First-principles data

Within HSE06@PBE, tetragonal strontium carbide (space group I4/mmm) (+2% strain applied along the [001] axis) is found to have a calculated energy band gap of 2.91 eV.